hybrid DFT (HSE06) predicts that an O vacancy in the interfacial region of orthorhombic Hf0.5Zr0.5O2(100) on amorphous SiO2 (d = 1.8 Å from interface 1 into the orthorhombic Hf0.5Zr0.5O2 layer, nearest neighbours 2 Hf, 1 Zr) (remark: one site in one model; a metastable level; this method missed its lab check) has a defect charge transition energy (+1/0) above the valence band edge of orthorhombic Hf0.5Zr0.5O2 of 3.99 eV, a transition level below conduction band of orthorhombic Hf0.5Zr0.5O2 (+1/0) of 1.58 eV, a thermodynamic transition level ε(+1/0) relative to the valence band maximum of amorphous SiO2 of 4.58 eV, a thermodynamic transition level (+1/0), energy below the conduction band minimum of amorphous SiO2 of 2.90 eV, a defect charge transition energy (0/-1) above the valence band edge of orthorhombic Hf0.5Zr0.5O2 of 5.26 eV and a transition level below conduction band of orthorhombic Hf0.5Zr0.5O2 (0/-1) of 0.31 eV.